1. Ta2WMo (P4mm): EAM (force field) VRH shear modulus G 95.90 GPa, aggregate Young's modulus Y (VRH) 252.9 GPa, single-crystal elastic constant C11 333.1 GPa, single-crystal elastic constant C12 179.1 GPa, single-crystal elastic constant C13 179.9 GPa, single-crystal elastic constant C33 345.8 GPa